{"compound": "Hf2TiGe2", "space_group": "P4/mbm, no. 127", "system": "neutral interstitial N atom, 30-atom cell, μ_i = μ_i(pure element)", "method": "HSE", "remark": "doubtful: it includes the strain energy of another functional's geometry", "E_form [eV]": -3.07}
{"compound": "Be2Ru", "space_group": "P6_3/mmc, no. 194", "system": "neutral missing Be atom (site 1 of 2), Be-rich environment, 36 atoms per supercell", "method": "r²SCAN", "E_form [eV]": 2.00}
{"compound": "ordered Y2Se2.5Te0.5", "space_group": "C2/m, no. 12", "system": "neutral missing Se atom (site 2 of 3), 30-atom cell, μ_i = μ_i(pure element)", "method": "GGA-PBEsol", "E_form [eV]": 2.74}
{"compound": "Ag7Al3", "space_group": "P1, no. 1", "system": "neutral missing Ag atom (site 5 of 7), Al-rich environment, 30 atoms per supercell", "method": "SCAN+rVV10", "remark": "doubtful: it includes the strain energy of another functional's geometry", "E_form [eV]": 0.88}
{"compound": "Mg2Sc3Hf", "space_group": "P4/mmm, no. 123", "system": "neutral missing Mg atom, 24-atom cell, μ_i = μ_i(pure element)", "method": "GGA-PBEsol", "E_form [eV]": 1.80}
{"compound": "Li2MnTeO6", "space_group": "C2, no. 5", "system": "neutral interstitial H atom, 30-atom cell, μ_i = μ_i(pure element)", "method": "r²SCAN", "E_form [eV]": -0.43}
{"compound": "CrPt6Ga", "space_group": "P4/mmm, no. 123", "system": "neutral Cr-on-Ga antisite defect, 32-atom cell, μ_i = μ_i(pure element)", "method": "r²SCAN", "E_form [eV]": 0.47}
{"compound": "Ca2Au3Zn4Al", "space_group": "P-4m2, no. 115", "system": "neutral Al-on-Au antisite defect (5-fold site), 30-atom cell, μ_i = μ_i(pure element)", "method": "r2SCAN+SOC", "remark": "doubtful: it includes the strain energy of another functional's geometry", "E_form [eV]": 1.15}